Within RPBE//r²SCAN+rVV10, the reaction Hf(acac)3* + F* + Sn(acac)2(g) → Hf(acac)4* + SnF(acac)(g) at a top Hf atom (originally bonded to 6 F) on amorphous HfF4 (1.39 nm² cell) (remark: not checked against measurements; a state may be metastable; crowded by its periodic images; includes a rearrangement of the surface; one site of one small amorphous model) is found to have a ligand-uptake reaction energy of 0.40 eV.
Within ωB97M-V//r²SCAN+rVV10, the reaction Hf* + CF3COOH(g) → Hf(CF3COO)* + H* (on O) at a top Hf atom (originally bonded to 5 O) on bare a-HfO2 (cell area 1.19 nm²) (remark: not checked against measurements; one patch of a glass that a learned potential made) is found to have a ligand-uptake reaction energy of -3.07 eV.
Within HSE06-D3(BJ)//r²SCAN+rVV10, the reaction ZrCl2* + F* + SiCl4(g) → ZrCl3* + SiFCl3(g) at the added Zr atom (originally bonded to 6 F) on β-ZrF4(100) with one added ZrF4 unit (1.54 nm² cell) (remark: not checked against measurements) is found to have a ligand-uptake reaction energy of -0.30 eV.
The reaction La(C2H5)* + F* + Zn(C2H5)2(g) → La(C2H5)2* + ZnF(C2H5)(g) at a top La atom (originally bonded to 9 F) on (0001) surface of LaF3 (cell area 1.33 nm²) was studied in ωB97M-V//r²SCAN+rVV10 (remark: not checked against measurements; a state may be metastable), where its ligand-uptake reaction energy equals 1.78 eV.
The reaction Al(hfac)* + F* + Hhfac(g) → Al(hfac)2* + HF(g) at a top Al atom (originally bonded to 2 O and 2 F) on amorphous Al2O3 with 7.2 F/nm² (cell area 1.11 nm²) was studied in RPBE//r²SCAN+rVV10 (remark: not checked against measurements; a state may be metastable; crowded by its periodic images; one patch of a glass that a learned potential made; the surface is metastable, as it has a lower form), where its ligand-uptake reaction energy equals 0.92 eV.
The reaction Zr(Me2amd)* + H(Me2amd)(g) → Zr(Me2amd)2* + H* (on O) (Me2amd = N,N'-dimethylacetamidinate) at a top Zr atom (originally bonded to 6 O) on clean (-111)-oriented slab of monoclinic ZrO2 (cell area 1.33 nm²) was studied in rev-vdW-DF2//r²SCAN+rVV10 (remark: not checked against measurements; a state may be metastable), where its ligand-uptake reaction energy equals -0.69 eV.
Within ωB97M-V//r²SCAN+rVV10, the reaction Al(acac)* + F* + Hacac(g) → Al(acac)2* + HF(g) at a top Al atom (originally bonded to 5 F) on α-AlF3(11-20) (1.39 nm² cell) (remark: not checked against measurements; a state may be metastable) is found to have a ligand-uptake reaction energy of -0.47 eV.
The reaction Zr(CH3)3* + F* + Al(CH3)3(g) → Zr(CH3)4* + AlF(CH3)2(g) at a top Zr atom (originally bonded to 6 F) on β-ZrF4 (-111) surface (cell area 1.80 nm²) was studied in HSE06-D3(BJ)//r²SCAN+rVV10 (remark: not checked against measurements), where its ligand-uptake reaction energy equals 1.51 eV.
The reaction Zr* + F* + Zn(C2H5)2(g) → Zr(C2H5)* + ZnF(C2H5)(g) at a top Zr atom (originally bonded to already come out onto the surface, 6.4 Å from its site, and has 6 F) on fluorinated monoclinic ZrO2(-111), with 18.0 F per nm² (in a rebuilt form of the surface, 1.33 nm² cell) was studied in ωB97M-V//r²SCAN+rVV10 (remark: not checked against measurements; includes a rearrangement of the surface; the surface has many rebuilt forms, and lower ones may exist; the surface is metastable, as it has a lower form), where its ligand-uptake reaction energy equals 1.00 eV.
Within RPBE//r²SCAN+rVV10, the reaction Ga(C2H5)* + F* + Zn(C2H5)2(g) → Ga(C2H5)2* + ZnF(C2H5)(g) at a top Ga atom (originally bonded to 3 F and 2 O) on fluorinated β-Ga2O3(010), with 11.6 F per nm² (1.37 nm² cell) (remark: not checked against measurements; a state may be metastable; the surface is metastable, as it has a lower form) is found to have a ligand-uptake reaction energy of 0.36 eV.
Within rev-vdW-DF2//r²SCAN+rVV10, the reaction Y(CH3)* + F* + CH4(g) → Y(CH3)2* + HF(g) at a top Y atom (originally bonded to 3 O and 3 F) on surface-fluorinated bixbyite Y2O3(111) (F coverage: 3.1 atoms/nm²) (cell area 1.94 nm²) (remark: not checked against measurements; a state may be metastable) is found to have a ligand-uptake reaction energy of 3.00 eV.
The reaction Zn* + F* + Zn(C2H5)2(g) → Zn(C2H5)* + ZnF(C2H5)(g) at a top Zn atom (originally bonded to 5 F) on ZnF2(110) (1.65 nm² cell) was studied in RPBE//r²SCAN+rVV10 (remark: not checked against measurements; a state may be metastable), where its ligand-uptake reaction energy equals 1.14 eV.
Within RPBE//r²SCAN+rVV10, the reaction Zn* + F* + CH3OH(g) → Zn(OCH3)* + HF(g) at a top Zn atom (originally bonded to 4 F and 1 O) on fluorinated wurtzite ZnO(10-10), with 11.9 F per nm² (1.34 nm² cell) (remark: not checked against measurements; the surface is metastable, as it has a lower form) is found to have a ligand-uptake reaction energy of 0.19 eV.
The reaction AlH* + F* + SiH4(g) → AlH2* + SiH3F(g) at a top Al atom (originally bonded to 4 F and 2 O) on amorphous AlOF (reconstructed surface, 1.39 nm² cell) was studied in r²SCAN+rVV10 (remark: not checked against measurements; a state may be metastable; one site of one small amorphous model), where its ligand-uptake reaction energy equals 1.09 eV.
The reaction In(hfac)* + Hhfac(g) → In(hfac)2* + H* (on O) at a top In atom (originally bonded to 5 O) on clean bixbyite In2O3(111) (cell area 1.78 nm²) was studied in RPBE//r²SCAN+rVV10 (remark: not checked against measurements; a state may be metastable), where its ligand-uptake reaction energy equals 0.18 eV.
The reaction In(Me2amd)* + F* + H(Me2amd)(g) → In(Me2amd)2* + HF(g) (Me2amd = N,N'-dimethylacetamidinate) at a top In atom (originally bonded to 6 F) on (01-12) surface of InF3 (cell area 1.17 nm²) was studied in rev-vdW-DF2//r²SCAN+rVV10 (remark: not checked against measurements; a state may be metastable), where its ligand-uptake reaction energy equals 0.86 eV.